First-principles data

According to PBE+D3(BJ), a sheet of HfSeTe (double layer, interlayer rotation 180°, Te at the Se top site) has a DOS near EF (about ±0.2 eV) of 0.211 states/eV per atom and an adhesion energy between the two layers of 0.291 J m-2. According to SevenNet-0 (machine-learned potential), Y2TaNbO8 in P-4m2 (1 + 1 superlattice) has an average volume per atom of 15.2 Å^3/atom. According to GGA-PBE, ordered W0.5Mo0.5Ru3 in P-6m2 has an average volume per atom of 14.3 Å^3/atom. According to HSE06@PBE, a sheet of WSeTe (double layer, interlayer rotation 180°, Te at the W top site) (remark: doubtful) has an electron affinity of 4.15 eV. According to r²SCAN, L10 NiPd (superlattice, 1/1 stacking) (remark: doubtful: it includes the strain energy of another functional's geometry) has an E_f of 0.04 eV per atom. At the GLLB-SC level, Mg3AsP in P-3m1 (2 + 2 superlattice) shows a me* of 0.35 m_e. According to RPBE, a sheet of Zn2PBr (two layers, parallel, Br over Br) (remark: doubtful) has an electron affinity of 4.00 eV. According to PBEsol+D3, a sheet of InS has a VBM depth below vacuum of 6.55 eV.